First-principles data

When a (100) film of Pt4In (about 9 Å thick ({310} on the underlying cubic axes), with Pd for the outermost Pt) is calculated with PBEsol, the mean nearest-neighbour distance is 2.694 Å, the height difference Δz between the highest and lowest atoms is 8.290 Å and the substituent–host NN distance in the slab is 2.641 Å. When the (100) surface of ScNi2Al2 (P4/nmm) (7.6 Å film) is calculated with r2SCAN, the mean nearest-neighbour distance is 2.414 Å, the film thickness t from the outermost nuclear positions is 6.074 Å and the shortest nearest-neighbor distance is 2.302 Å. When a Rb2OsO4(101) slab (I-42m) (10.2 Å film) is calculated with HSE06, the mean nearest-neighbour distance is 2.073 Å, the film thickness t from the outermost nuclear positions is 8.153 Å and the shortest nearest-neighbor distance is 1.758 Å. When the (11-20) surface of MgNi2In4 (R-3m) (10.7 Å film) is calculated with r2SCAN, the mean nearest-neighbour distance is 2.603 Å, the film thickness t from the outermost nuclear positions is 8.743 Å and the shortest nearest-neighbor distance is 2.533 Å. We ran PBEsol on a MnFe(11-20) slab (P-6m2) (6.1 Å film) (remark: doubtful) and found that its mean nearest-neighbour distance is 2.365 Å, its film thickness t from the outermost nuclear positions is 4.971 Å and its shortest nearest-neighbor distance is 2.342 Å. We ran r2SCAN on the (100) surface of Zr2AlSi2 (Immm) (3.9 Å film) and found that its mean nearest-neighbour distance is 2.577 Å, its film thickness t from the outermost nuclear positions is 2.688 Å and its shortest nearest-neighbor distance is 2.458 Å. When a Mg3Y3PtPd2(10-10) slab (P-62m) (19.0 Å film) is calculated with r2SCAN, the mean nearest-neighbour distance is 2.823 Å, the film thickness t from the outermost nuclear positions is 17.62 Å and the shortest nearest-neighbor distance is 2.682 Å. When a LaNiGeN(100) slab (P4/nmm) (7.6 Å film) is calculated with r2SCAN, the mean nearest-neighbour distance is 2.142 Å, the film thickness t from the outermost nuclear positions is 6.176 Å and the shortest nearest-neighbor distance is 1.924 Å. When a RbBS2(10-11) slab (R-3c) (11.2 Å film) is calculated with HSE06, the mean nearest-neighbour distance is 2.165 Å, the film thickness t from the outermost nuclear positions is 10.76 Å and the shortest nearest-neighbor distance is 1.746 Å. We ran HSE06 on the (110) surface of Zn3S2Se (Cmc21) (7.6 Å film) and found that its mean nearest-neighbour distance is 2.294 Å, its film thickness t from the outermost nuclear positions is 7.328 Å and its shortest nearest-neighbor distance is 2.230 Å. When a CdTe(001) slab (Pnma) (15.3 Å film) is calculated with HSE06, the mean nearest-neighbour distance is 2.805 Å, the film thickness t from the outermost nuclear positions is 13.82 Å and the shortest nearest-neighbor distance is 2.714 Å. We ran HSE06 on a ScSbO4(001) slab (P21/c) (10.5 Å film) and found that its mean nearest-neighbour distance is 1.951 Å, its film thickness t from the outermost nuclear positions is 9.455 Å and its shortest nearest-neighbor distance is 1.880 Å.